With r²SCAN ΔSCF on r²SCAN+rVV10 geometries, we obtain for a Hf atom (in Cl3H2HfO3Si; bonded to O and 3 Cl, and to O of the surface) of the adsorbed product of the step Si-O-H* + HfCl4 → Si-O-HfCl3* + HCl (earlier: SiCl4 binds at O-H and loses Cl as HCl, then H2O replaces the grafted group's Cl with OH, releasing HCl (three times)) on α-cristobalite SiO2(101) with 4.9 single silanols per nm² (coverage 0.61 per nm²) (remark: not checked against measurements; the product may have lower forms; less sure for a transition metal in a compound) a ΔBE(Hf 4f7/2) vs. gas-phase HfCl4 (reference Hf bonded to 4 Cl) of -1.22 eV, an initial-state contribution to the Hf 4f7/2 core-level shift relative to Hf bonded to 4 Cl in gas-phase HfCl4 of -0.66 eV and a Hf 4f7/2 core-level shift minus its initial-state part, relative to Hf bonded to 4 Cl in gas-phase HfCl4 of -0.56 eV. Calculations on a Zn atom (bonded to 4 O; 2.80 Å from the defect) at an O vacancy holding two H (charge +2; as one H on metal and a hydroxyl; the missing O was bonded to 2 In and 1 Ga; nearest metals Ga at 1.9 Å, In at 2.0 Å, In at 2.3 Å, Ga at 3.3 Å and Zn at 3.6 Å) in a-InGaZnO4 (cooling rate 3 K/ps) with HSE06 on r²SCAN geometries (remark: such values missed their lab check; a learned potential made the glass) yield a nuclear quadrupole coupling constant C_Q of ⁶⁷Zn of 26.0 MHz. With transition-state theory on r²SCAN+rVV10, we obtain for the reaction O-H* + O-HfBr3* → (O)2HfBr2* + HBr (later ligand exchange; following O-H* + HfBr4 → O-HfBr3* + HBr; the grafted Hf is bonded to two O and one OH of the surface) on hydroxylated HfO2 (monoclinic) (-111), 2.3 terminal + 2.3 bridging OH/nm^2 (1.31 nm² supercell) (remark: this method missed its lab check on barriers; a lower path may exist; other bonds change too; the products lie above the transition state; the saddle may be that of another motion) a log10 of the rate constant in s⁻¹ at 100 °C of -12.6, a log10 of the rate constant in s⁻¹ at 200 °C of -7.1, a log10 of the rate constant in s⁻¹ at 300 °C of -3.5 and a log10 of the rate constant in s⁻¹ at 400 °C of -1.0.